Simulation summary

tetragonal Be1 Li1 Si1 (space group P4/nmm, no. 129) by PBE => formation energy from the elements -0.03 eV atom⁻¹
hexagonal Ag5 Ba1 (space group P6/mmm, no. 191) by r2SCAN => width of the transparency window above the lowest plasmon 0.00 eV, spectral width of the hyperbolic region 0.00 eV, chroma 7, CIE L* 88, CIELAB red–green component -1, color coordinate b* 7
cubic Cd2 Na1 Pd1 (space group Fm-3m, no. 225) by r2SCAN => spectral width of the hyperbolic region 0.00 eV, chroma 5, CIE L* 87, CIELAB red–green component 2, color coordinate b* 5, plasma energy (minimum over polarisation directions) 7.52 eV
tetragonal Co2 Ge2 Zr1 (space group I4/mmm, no. 139) by r2SCAN => net magnetic moment μ 0.00 μ_B/atom
rhombohedral Be1 O3 Zr1 (space group R-3c, no. 167), temperature: 300 by Boltzmann equation in PBEsol => isotropic average of κph at T = 300 K from the Peierls-Boltzmann equation at the PBEsol level 11.64 W m⁻¹ K⁻¹
tetragonal As4 Fe1 Ga3 (space group P-4m2, no. 115) by r2SCAN+rVV10 => net magnetic moment μ 0.00 μ_B/atom
monoclinic I2 Nb1 Se2 (space group C2/m, no. 12) by r2SCAN+rVV10 => total (electronic + ionic) dielectric constant 7.6
monoclinic As3 Li1 Si6 (space group C2/m, no. 12) by r2SCAN => formation energy from the elements -0.11 eV atom⁻¹
monoclinic Nb1 S4 Ti1 (space group P2/m, no. 10) by r2SCAN => density 3.68 g cm⁻³, formation energy with respect to competing phases 23 meV per atom, cohesive energy of the solid 5.15 eV atom⁻¹, total density of states (TDOS) at EF 0.40 per eV per atom
hexagonal Bi3 Cu1 Zr5 (space group P6_3/mcm, no. 193) by PBEsol, quasi-harmonic to first order => average αL (PBEsol, 300–1000 K) 10.7 ×10⁻⁶ K⁻¹, orientationally averaged linear TEC α at T = 300 K (GGA-PBEsol) 10.2 ×10⁻⁶ K⁻¹, PBEsol Grüneisen parameter γ at 300 K 1.84, αV BT (300 K, PBEsol) 3.49 MPa/K
rhombohedral Au3 Cs1 (space group R-3m, no. 166) by r2SCAN => density 9.61 g cm⁻³, formation energy with respect to competing phases -10 meV per atom, cohesive energy of the solid 3.01 eV atom⁻¹, total density of states (TDOS) at EF 0.29 per eV per atom
DyAu2Al2 (space group P4/nmm) by r2SCAN => formation energy from the elements -0.78 eV atom⁻¹
rutile ZnF2 (space group P42/mnm) by r2SCAN+rVV10 => density 5.02 g cm⁻³, formation energy with respect to competing phases -2557 meV per atom, cohesive energy of the solid 3.77 eV atom⁻¹ [measured: density = 4.95 g/cm³ (rutile, 296 K, X-ray density), cohesive energy = 3.63 eV per atom (heats of formation)]
cubic lead dibromide (space group Fm-3m, no. 225) by PBEsol, harmonic => lowest zone-centre optic phonon wavenumber calculated with PBEsol (negative when imaginary) 56 1/cm, ω_max(Γ) (PBEsol, no NAC) 115 1/cm, PBEsol-calculated frequency of the lowest-lying cell-doubling phonon (negative for an unstable mode) 25 1/cm, GGA-PBEsol frequency of the leading phonon instability (negative, 0 if absent) 0 1/cm, maximum lattice vibrational frequency at the PBEsol level 132 1/cm, mean vibrational frequency calculated with the PBEsol functional 73 1/cm
hexagonal Be1 Li1 Sb1 (space group P6_3mc, no. 186) by an optimally tuned hybrid (PBE-based) => tuned amount of Fock exchange in the short range 24.6 %, spread of the Wannier function used for tuning 4.02 Å²
monoclinic F2 H12 Mg7 (space group Cm, no. 8) by HSE06 => total (electronic + ionic) dielectric constant 4.7